crystal; system; functional; result
the first transition state in the aqueous cleavage of the Si-C bond of Si(OH)3-CH2OH (a cluster model of a low-k film, as made or after a plasma) by water; "3 further explicit waters, in pure water, associative path; at this point: Si-O forms and 2 H transfers"; B3LYP-D4/C-PCM; "internuclear distance of the scissile Si–C bond to the leaving group 1.907 angstrom; imaginary frequency magnitude 672 1/cm; internuclear distance of the nascent Si–O bond 1.826 angstrom; angle between the forming bond and the leaving-group bond 88 deg"
second transition state in the aqueous cleavage of the Si-C bond of Si(OH)3-C(SiH3)3 (a cluster model of SiC or SiCO) by acid hydrolysis with H3O⁺; "3 further explicit waters, etchant at 1 mol/L, associative path; at this point: Si-C breaks and 3 H transfers"; B3LYP-D4/C-PCM; "internuclear distance of the scissile Si–C bond to the leaving group 2.926 angstrom; imaginary frequency magnitude 97 1/cm"
gaseous SiEt(OMe)⁻; doublet, anion of: ethyl(methoxo)silicon; ωB97X-D3(BJ); "distance from the silicon centre to a ligand carbon atom 1.943 angstrom; r(Si-O) 1.750 angstrom; C–Si–O angle 94 deg"
product complex of the gas-phase ligand exchange Ni(CH2CHCH2)Cp + Si2H6 → NiHCp + CH2CHCH2SiH2SiH3; singlet state; ωB97X-D3(BJ); "silicon–carbon distance for the bond that the reaction forms 1.89 angstrom; MBO of the Si–C bond that forms in the reaction 1.00"
second transition state in the aqueous cleavage of the Si-C bond of Si(CH2SiH3)(OH)2-CH2SiH3 (a cluster model of SiC or SiCO) by HF2⁻; "3 further explicit waters, etchant at 1 mol/L, associative path; at this point: Si-C breaks and 3 H transfers"; B3LYP-D4/C-PCM; "internuclear distance of the scissile Si–C bond to the leaving group 2.791 angstrom; imaginary frequency magnitude 288 1/cm"
second transition state in the aqueous cleavage of the Si-C bond of Si(OH)3-CH2NH2 (a cluster model of a low-k film, as made or after a plasma) by F⁻; "3 further explicit waters, etchant at 1 mol/L, associative path; at this point: Si-C breaks and H transfer"; B3LYP-D4/C-PCM; "internuclear distance of the scissile Si–C bond to the leaving group 2.815 angstrom; imaginary frequency magnitude 223 1/cm"
the product complex of the gas-phase reaction RuCp2 + SiH(OSiH3)3 → RuHCp + Si(OSiH3)3(cyclo[CHCHCHCHCH]); "singlet; second reactant: a molecular model of a hydride; surface modeled: silica"; ωB97X-D3(BJ); "silicon–carbon distance for the bond that the reaction forms 1.86 angstrom; MBO of the Si–C bond that forms in the reaction 1.05"
first transition state in the aqueous cleavage of the Si-C bond of Si(OH)3-CH2SiH3 (a cluster model of SiC or SiCO) by OH⁻; "3 further explicit waters, etchant at 1 mol/L, associative path; at this point: Si-O forms"; B3LYP-D4/C-PCM; "internuclear distance of the scissile Si–C bond to the leaving group 1.866 angstrom; imaginary frequency magnitude 177 1/cm; internuclear distance of the nascent Si–O bond 2.392 angstrom; angle between the forming bond and the leaving-group bond 83 deg"
gaseous SiMe2(OtBu); name: (tert-butoxo)dimethylsilicon; ωB97X-D3(BJ); "distance from the silicon centre to a ligand carbon atom 1.872 angstrom; r(Si-O) 1.654 angstrom; ∠C–Si–C 109 deg; θ_min(C–Si–O) 105 deg; maximum C–Si–O valence angle 112 deg"
gaseous SiMe2(SH)⁺; singlet, cation of: dimethyl(sulfanyl)silicon; ωB97X-D3(BJ); "distance from the silicon centre to a ligand carbon atom 1.824 angstrom; r(Si-S) 2.039 angstrom; ∠C–Si–C 122 deg; θ_min(C–Si–S) 116 deg; maximum C–Si–S valence angle 122 deg"
TS1 for Si-C cleavage of Si(NH2)3-CH2SiH3 (SiCN cluster model) by aqueous F⁻; "3 further explicit waters, etchant at 1 mol/L, associative path; at this point: Si-F forms"; B3LYP-D4/C-PCM; "internuclear distance of the scissile Si–C bond to the leaving group 1.906 angstrom; imaginary frequency magnitude 146 1/cm; internuclear distance of the nascent Si–F bond 2.293 angstrom; angle between the forming bond and the leaving-group bond 179 deg"
the product complex of the gas-phase ligand exchange AlH(CH3)2 + SiCl4 → AlH(CH3)Cl + SiCl3CH3; singlet; ωB97X-D3(BJ); "silicon–carbon distance for the bond that the reaction forms 1.83 angstrom; MBO of the Si–C bond that forms in the reaction 1.21"